First-principles data

ωB97M-V//r2SCAN+rVV10 predicts that the reaction Hf(NEtMe)4 → Hf(NEtMe)3* + NEtMe* (dissociative adsorption) on β-Si₃N₄(0001) without adsorbates (surface supercell of 1.50 nm²) (remark: not checked against measurements; other bonds change too) has a reaction energy ΔE, separated reactants → product of -6.28 eV.
r2SCAN+rVV10//rev-vdW-DF2 gives the reaction MoH(NH2)Cp2* + H* → Mo(NH2)Cp2* + H2* on Mo/N-terminated β-Mo2N(001) (remark: this method puts whole depositions too far uphill) a reaction energy with each species adsorbed separately of 0.39 eV.
RPBE//rev-vdW-DF2 predicts that the reaction MoF2* + H* → MoF* + HF* on Mo(111) (remark: this method puts whole depositions too far uphill) has a reaction energy with each species adsorbed separately of 1.56 eV.
optB88-vdW//rev-vdW-DF2 gives the step SiH₄* + Cl* → SiH₃* + HCl* on the Si-terminated (112) facet of the tetragonal phase of WSi₂ (remark: not checked against measurements) a reaction energy with each species adsorbed separately of 0.73 eV.
rev-vdW-DF2 gives the reaction cyclo[CCCH2CHCCCHCH2]* → CCHCH2CCCH2CHC* on Rh(211) (remark: not checked against measurements) a reaction energy with each species adsorbed separately of -0.37 eV.
rev-vdW-DF2//r2SCAN+rVV10 gives the reaction O-H* + CoCp(CO)2 → O-Co(CO)2* + CpH (CoCp(CO)2 = dicarbonyl(cyclopentadienyl)cobalt) on amorphous SiO₂ surface with an OH density of 4.1 nm⁻² (supercell area of 1.45 nm²) (remark: not checked against measurements; one patch of a glass that a learned potential made; other bonds change too; the slab has a lower form) a reaction energy with the products still adsorbed, referenced to the separated reactants of 0.57 eV, a net reaction energy with reactants and products at infinite separation of 1.07 eV and a desorption energy of the gaseous by-product of 0.49 eV.
optB88-vdW//rev-vdW-DF2 predicts that the elementary step *H₂O → *OH + *H on the Ni/Si-terminated (010) facet of NiSi in the cell setting with b < a < c (remark: not checked against measurements) has a reaction energy with each species adsorbed separately of -1.13 eV.
rev-vdW-DF2 predicts that the reaction MoO₂Br₂* + SiH₃* → MoO₂Br* + SiH₃Br* on the Si-terminated Mo₃Si(110) surface (remark: this method puts whole depositions too far uphill) has a reaction energy with each species adsorbed separately of 0.12 eV.
ωB97M-V//r2SCAN+rVV10 gives the reaction BuPO3H2 → PC4H10O3* + H* (BuPO3H2 = butylphosphonic acid) on AlN(0001) with a mixed 3:1 NH₂:NH₃ termination, one group on every top Al atom (supercell area of 1.00 nm²) (remark: not checked against measurements; the polar slab has an unscreened field) a reaction energy with the products still adsorbed, referenced to the separated reactants of -1.51 eV.
r2SCAN+rVV10//rev-vdW-DF2 predicts that CH₃NH* → CH₃N* + H* on the Si-terminated NbSi₂(101̄2) surface (remark: not checked against measurements) has a reaction energy with each species adsorbed separately of -0.18 eV.
RPBE//rev-vdW-DF2 gives the dissociation of adsorbed CH₃NH into adsorbed CH₂NH and H on the Al/Ni-terminated NiAl(110) surface (remark: not checked against measurements) a reaction energy with each species adsorbed separately of 0.64 eV.
rev-vdW-DF2 gives bond scission in SiHCl* yielding SiH* + Cl* on hexagonal MoSi₂(101̄1) terminated by Si atoms (remark: not checked against measurements) a reaction energy with each species adsorbed separately of -0.51 eV.
r2SCAN+rVV10//rev-vdW-DF2 gives NH* + * → H* + N* on Ru(0001), with * a surface site (remark: not checked against measurements) a reaction energy with each species adsorbed separately of -0.25 eV.
RPBE//rev-vdW-DF2 gives the reaction AlH(Cp)* → AlH* + (Cp)* on Al/Rh-terminated RhAl(110) (remark: this method puts whole depositions too far uphill) a reaction energy with each species adsorbed separately of -0.07 eV.
rev-vdW-DF2 gives SiHN(CH₃)₂* → SiN(CH₃)₂* + H* on the Si-terminated NiSi₂(111) surface (remark: not checked against measurements) a reaction energy with each species adsorbed separately of -0.14 eV.
optB88-vdW//rev-vdW-DF2 predicts that the decomposition of adsorbed NH₃ to adsorbed NH₂ and adsorbed H on silicon-terminated TiSi(210) (indexed with b < c < a) (remark: not checked against measurements) has a reaction energy with each species adsorbed separately of 0.24 eV.
ωB97M-V//r2SCAN+rVV10 gives the reaction MeSH → SMe* + H* (by S-H scission; MeSH = methanethiol) on amorphous HfO₂ surface with an OH density of 6.7 nm⁻² (supercell area of 1.19 nm²) (remark: not checked against measurements; one patch of a glass that a learned potential made; other bonds change too) an annealed-surface reaction energy, separated reactants to adsorbed products of -0.68 eV.
rev-vdW-DF2//r2SCAN+rVV10 predicts that the etch step NF3(g) → F (on 3 Ag) + NF2 (near the surface, with no covalent bond to it) (NF3 breaking its N-F bond) on bare Ag(111) (1.15 nm² cell) (remark: not checked against measurements; the path was followed in a higher electronic state) has a ΔE_rxn (separated reactants → product) of -0.90 eV.
RPBE//rev-vdW-DF2 gives the reaction Ir(CH2CHCHCH2)(Cp)* + H* → Ir(CH2CHCHCH2)* + CpH* on Ir(111) (remark: this method puts whole depositions too far uphill) a reaction energy with each species adsorbed separately of -1.94 eV.
r2SCAN+rVV10//rev-vdW-DF2 gives the elementary step Al(CH₂CHCH₂)Cl* → AlCl* + CH₂CHCH₂* on CoAl(110) with mixed Al/Co termination (remark: this method puts whole depositions too far uphill; the slab's lower magnetic state isn't used) a reaction energy with each species adsorbed separately of -0.21 eV.
r2SCAN+rVV10 predicts that the reaction Si-N + HBr → Si-Br + H-N of one molecule with one Si-N bond in a-SiCN:H (39 at.% H, Si₃₆N₂₂C₂₈H₅₄) (one scissile bond (1.76 Å, chosen for a low TS), attacked Si center bonded to 1 H, 1 N and 2 C, leaving-group N to 3 Si at 112° and 128° to the scissile bond) (remark: this method missed its lab check on reaction energies; the glass is a bond-switching model) has a ΔE_rxn (vs. free molecule + empty glass, negative = favourable) of -0.06 eV.
optB88-vdW//rev-vdW-DF2 predicts that the reaction Ti(NH)Cl2* → TiCl2* + NH* on N/Ti-terminated TiN(100) (remark: this method puts whole depositions too far uphill) has a reaction energy with each species adsorbed separately of 1.83 eV.
r2SCAN+rVV10 gives the reaction Cl* + H* → HCl(g) (recombinative desorption) at the two atoms of one dimer (Si-Cl and C-H) on otherwise clean Si(001)-2×1 (2.36 nm² cell) (remark: not checked against measurements) an energy change of reaction, final state = separated products of 3.15 eV, a ΔE_rxn (adsorbed products, before desorption) of 2.89 eV and a desorption energy of the gaseous product of 0.25 eV.
RPBE//rev-vdW-DF2 gives the reaction AlH(CH3)2Cl* + Cu* → Al(CH3)2Cl* + CuH* on Al-terminated θ-CuAl2(001) (remark: this method puts whole depositions too far uphill; an adsorbate has partly split; the surface itself rearranges) a reaction energy with each species adsorbed separately of -0.18 eV.